When Rb$_3$Ac$_3$NpS$_8$ (space group #166) is calculated with r2SCAN+rVV10, the magnitude of the spin contribution to the neptunium magnetic moment in the presence of SOC is 2.80 μ_B and the net spin moment μ$_S$ from a spin-orbit calculation is 2.87 μB per formula unit.
When Sr$_2$ScWO$_6$ (space group #14) is calculated with r2SCAN+U, the magnitude of the spin contribution to the tungsten magnetic moment in the presence of SOC is 0.40 μ_B.